Calculated properties

crystal, symmetry, case, theory, result
monoclinic Al6Te2S, C2/m, -, r2SCAN meta-GGA, D(E) averaged from about 0.2 eV below to about 0.2 eV above EF 0.339 states/eV per atom
monoclinic Mg4CaSrO6, C2/m, "(001) biaxial strain, ε = +1.5%", HSE06 hybrid DFT, a 5.342 Å; b-axis lattice constant 10.65 Å; lattice parameter c 5.222 Å; D_calc 3.679 g/cc; ⟨dNN⟩ 2.118 Å; shortest Ca–neighbor distance in the first coordination shell 2.611 Å